Calculated properties

At the r2SCAN+rVV10 level, the reaction GeH4(g) → GeH3* + H* (dissociative adsorption) at the two atoms of one dimer (bare Si and bare Si) on adsorbate-free 2×1-reconstructed Si(001) surface in a 4-dimer simulation cell (1.18 nm² cell) shows a ZPE(TS) − ZPE(adsorbed state) of -0.03 eV, a zero-point vibrational contribution to the energy of the activated complex, relative to the separated reactants of 0.00 eV, a zero-point vibrational contribution to ΔE<sub>ads</sub> in the pre-reaction state of 0.03 eV and a zero-point energy correction to the reaction energy from the separated reactants to the product of 0.05 eV.
At the r2SCAN+rVV10 level, the reaction O-Ta(NMe2)4* + H → O-Ta(NMe2)3* + HNMe2 (ligand's removal by a hydrogen atom; following O-H* + Ta(NMe2)5 → O-Ta(NMe2)4* + HNMe2; the grafted Ta is bonded to one O of the surface) on α-cristobalite SiO<sub>2</sub>(101) with single silanols (one OH per surface Si) at 4.9 per nm² (1.63 nm² cell) (remark: an electron probably moves on adsorption; the surface has already gained unpaired spins) shows a ZPE(TS) − ZPE(adsorbed state) of -0.02 eV and a zero-point vibrational contribution to ΔE<sub>ads</sub> in the pre-reaction state of 0.15 eV.